Calculated properties

1. γ-MoC (space group P-6m2, hexagonal): r2SCAN+rVV10, from the optical spectrum intraband plasma energy ħω_p 4.19 eV
2. CaBe2Ge2-type GdIr2Si2, (112) surface plane: r2SCAN+rVV10 work function 4.33 eV